DFT results

Crystal & Theory & Remark & Electronic dielectric constant & Static dielectric constant \\
\hline
glassy Al$_{0.6}$Zn$_{0.27}$P$_{0.13}$O$_{1.49}$ & r²SCAN+rVV10 & a learned potential made the glass & 2.82 & 7.77 \\
glassy Sn$_{0.66}$Mg$_{0.25}$Si$_{0.09}$O$_{1.75}$ & r²SCAN+rVV10 & a learned potential made the glass & 3.78 & 12.2 \\
glassy Al$_{0.74}$Hf$_{0.26}$O$_{1.63}$ & r²SCAN+rVV10 & a learned potential made the glass & 3.30 & 11.4 \\
glassy Ti$_{0.46}$Nb$_{0.32}$Ta$_{0.22}$O$_{2.27}$ & r²SCAN+rVV10 & a learned potential made the glass & 5.00 & 26.1 \\